Within r2SCAN on r2SCAN+rVV10 geometries, a Cl atom (in AlCl2; bonded to Al; one of 2 alike) of the adsorbed product of the step O-H* + AlCl3 → O-AlCl2* + HCl on hydroxylated ZnO(10-10) surface of wurtzite with 3.0 terminal OH, 3.0 bridging OH and 3.0 H2O molecules per nm² (adsorbed at a surface density of 0.75 × 10¹⁴ per cm²) (remark: the product may have lower forms) is found to have a Bader charge on Cl in the ground state of -0.80 e, a Bader charge on Cl in the core-hole state, including the charge of the hole of 0.01 e, a ΔN_Bader of the adsorbate (core-hole state minus ground state, overestimates charge transfer) of 0.16 and a range (max − min) of Cl 2p3/2 shifts over like atoms in the initial-state approximation of 0.22 eV.